MoPt (space group P4/nmm), no spin by r2SCAN → volumetric mass density 15.68 g/cc, crystal binding energy relative to isolated atoms 5.86 eV atom⁻¹, density of states at the Fermi energy 0.613 per eV per atom; vs measured: MoPt (phase not stated): density 15.7 g/cm³ (approximate)
Ag3AuIn2(SO4)6 (space group P-1) by r²SCAN, at 300 K with vibrations → equilibrium volume at 300 K (r2SCAN + phonons) 13.75 Å3/atom